Calculated properties

compound & case & method & remark & ¹⁴N isotropic hyperfine coupling constant [MHz] & dipolar hyperfine coupling T of ¹⁴N (A∥ = A_iso + 2T) [MHz] \\
\hline
AlN & Mg_Al-Sc_Al, charge 0, spin 1/2, about Cs symmetry, nucleus: N with 3 Al at 1.90 to 1.91 Å and 1 Mg at 2.21 Å, with the most spin & r²SCAN on HSE06 geometries & in a test radical the isotropic part was over 25% off the all-electron value & 30.3 & 26.2 \\